Calculated properties

r2SCAN+rVV10 predicts that a substrate-free ZrO2 film with a thickness of 6 cation layers, cut parallel to the (111) plane of the polar Pca21 crystal (polar axis c, 1×2 cell, with 2 × (OH⁻ added on the positive face and H⁺ added on the negative face), doped with 1 Si for Zr per 92 Å² cell, dopants in the outermost cation layer at the polarization's positive face) (remark: not checked against measurements; includes a lasting rearrangement of the host) has a ΔE_sol (reactant α-cristobalite, product m-ZrO2) of 0.424 eV per Si.